DFT results

## lead hexafluorozirconate (PbZrF6) (Cmme), (111) face, a half-occupied layer of F termination above F, a half-occupied layer of F and Pb, from the bulk band edges
HSE06 results
EA: 2.98 eV

## sørensenite (Na4Be2SnSi6O18·2H2O), (100) face, a half-occupied layer of Be termination above 2 O, from the bulk band edges
HSE06 results
EA: 1.92 eV

## Mg3 Nb2 O8 (C2/m), (110) face, a half-occupied layer of Mg termination above O, O, Mg and Nb, from the bulk band edges
HSE06 results
EA: 1.08 eV

## CePO4 (P21/c), (001) surface, ending in O over 2 O, from the bulk band edges
HSE06 results
EA: 2.10 eV